Computed values

r²SCAN+rVV10 gives Ba2Sr4Bi3F2 (space group I4/mmm) a DOS(EF) (with SOC) of 0.46 per eV per atom.

r2SCAN gives orthorhombic ScZr2Au3 (space group Cmmm, orthorhombic) a DOS(EF) (with SOC) of 0.67 per eV per atom.

r2SCAN gives ZrAuInGa (space group Pmmm) a DOS(EF) (with SOC) of 0.32 per eV per atom.

r²SCAN+rVV10 predicts that monoclinic AmI5 (space group Cm, monoclinic) has a DOS(EF) (with SOC) of 0.71 per eV per atom.

r2SCAN predicts that monoclinic MnPt8Ga2 (space group C2/m, monoclinic) has a DOS(EF) (with SOC) of 0.66 per eV per atom.

r²SCAN+rVV10 gives AgTeCl (space group C2/m) a DOS(EF) (with SOC) of 0.33 per eV per atom.

r2SCAN gives rhombohedral Mg4Pt3Ag (space group R-3m, rhombohedral) a DOS(EF) (with SOC) of 0.33 per eV per atom.

r2SCAN predicts that Pd5Te (space group C2/m) has a DOS(EF) (with SOC) of 0.68 per eV per atom.